With r2SCAN, we obtain for LiTa₃O₃ (space group Pm3̄m, #221) a net magnetic moment μ of 0.00 μB per atom. With r²SCAN+rVV10, we obtain for the (110) surface of MgInAlTe4 (space group I-4) (remark: may be polar) a surface energy σ of 0.59 J/m2.